First-principles data

gaseous Ga(OH)3, name: trihydroxogallium
functional: ωB97M-V//ωB97X-D3(BJ)
remark: not checked against measurements
vertical ionization energy: 11.75 eV
adiabatic ionization energy: 10.90 eV
adiabatic electron affinity: 0.56 eV
anion vertical detachment energy: 1.97 eV

gaseous GaMe3(PMe3), name: trimethyl(trimethylphosphine)gallium
functional: r2SCAN-D4//ωB97X-D3(BJ)
remark: not checked against measurements
vertical ionization energy: 8.12 eV
adiabatic ionization energy: 7.24 eV

gaseous FCO, name: fluoroformyl radical
functional: PBE0-D3(BJ)//ωB97X-D3(BJ)
remark: not checked against measurements
vertical ionization energy: 11.46 eV
vertical electron affinity: 1.15 eV
adiabatic electron affinity (the anion is much stretched): 2.06 eV
anion vertical detachment energy (the anion is much stretched): 3.56 eV

gaseous TeH(SiMe3), name: hydrido(trimethylsilyl)tellurium
functional: PBE0-D3(BJ)//ωB97X-D3(BJ)
remark: not checked against measurements
vertical ionization energy: 8.09 eV
adiabatic ionization energy: 7.87 eV

gaseous MoO2Cl2(NHMe2), name: dichloro(dimethylamine)dioxomolybdenum
functional: B2GP-PLYP-D3(BJ)//ωB97X-D3(BJ)
remark: not checked against measurements; spin-contaminated
vertical ionization energy: 11.02 eV

gaseous TiCp(OMe)3, name: (cyclopentadienyl)trimethoxotitanium
functional: r2SCAN-D4//ωB97X-D3(BJ)
remark: not checked against measurements
vertical ionization energy: 8.13 eV
adiabatic ionization energy: 7.72 eV
adiabatic electron affinity: 0.27 eV
anion vertical detachment energy: 0.80 eV

gaseous ZrH3Cl, name: chlorotrihydridozirconium
functional: PBE0-D3(BJ)//ωB97X-D3(BJ)
remark: not checked against measurements
vertical ionization energy: 10.80 eV
adiabatic ionization energy (the cation is rearranged): 8.19 eV
vertical electron affinity: 0.85 eV
adiabatic electron affinity: 1.16 eV
anion vertical detachment energy: 1.43 eV

gaseous HfCl(OH)2, name: chlorodihydroxohafnium
functional: B2GP-PLYP-D3(BJ)//ωB97X-D3(BJ)
remark: not checked against measurements
vertical ionization energy: 7.11 eV
adiabatic ionization energy: 6.88 eV
vertical electron affinity: 0.64 eV
adiabatic electron affinity: 0.77 eV
anion vertical detachment energy: 1.29 eV

gaseous YOF, name: fluorooxoyttrium
functional: B2GP-PLYP-D3(BJ)//ωB97X-D3(BJ)
remark: not checked against measurements
vertical ionization energy: 9.24 eV
adiabatic ionization energy: 8.66 eV
vertical electron affinity: 1.15 eV
adiabatic electron affinity: 1.24 eV
anion vertical detachment energy: 1.27 eV

gaseous SnH2(PH3), name: dihydrido(phosphine)tin
functional: PBE0-D3(BJ)//ωB97X-D3(BJ)
remark: not checked against measurements
vertical ionization energy: 7.94 eV
adiabatic ionization energy: 7.42 eV
adiabatic electron affinity (the anion is in loosely held pieces): 0.66 eV
anion vertical detachment energy (the anion is in loosely held pieces): 1.35 eV

gaseous SiMe(OH)2, name: dihydroxo(methyl)silicon
functional: PBE0-D3(BJ)//ωB97X-D3(BJ)
remark: not checked against measurements
vertical ionization energy: 7.73 eV
adiabatic ionization energy: 6.39 eV
vertical electron affinity: 0.35 eV
adiabatic electron affinity: 0.92 eV
anion vertical detachment energy: 1.52 eV

gaseous Te(NH2)2, name: diamidotellurium
functional: PBE0-D3(BJ)//ωB97X-D3(BJ)
remark: not checked against measurements
vertical ionization energy: 8.25 eV
adiabatic ionization energy: 7.66 eV
adiabatic electron affinity: 0.26 eV
anion vertical detachment energy: 1.54 eV

gaseous PbCl2, name: lead dichloride
functional: r2SCAN-D4//ωB97X-D3(BJ)
remark: not checked against measurements
vertical ionization energy: 10.20 eV
adiabatic ionization energy: 9.82 eV
vertical electron affinity: 1.55 eV
adiabatic electron affinity: 1.80 eV
anion vertical detachment energy: 1.94 eV

gaseous B(GeH3)Cl2, name: dichloro(germyl)borane
functional: CCSD(T)//ωB97X-D3(BJ)
remark: not checked against measurements
vertical ionization energy: 10.53 eV
adiabatic ionization energy: 9.62 eV
vertical electron affinity: 0.29 eV
adiabatic electron affinity: 0.74 eV
anion vertical detachment energy: 1.39 eV

gaseous BaMe, name: methylbarium
functional: CCSD(T)//ωB97X-D3(BJ)
remark: not checked against measurements
vertical ionization energy: 4.69 eV
adiabatic ionization energy: 4.67 eV
vertical electron affinity: 0.84 eV
adiabatic electron affinity: 0.87 eV
anion vertical detachment energy: 0.86 eV

gaseous AlMe3(NHMe2), name: (dimethylamine)trimethylaluminium
functional: B2GP-PLYP-D3(BJ)//ωB97X-D3(BJ)
remark: not checked against measurements
vertical ionization energy: 8.84 eV
adiabatic ionization energy: 7.79 eV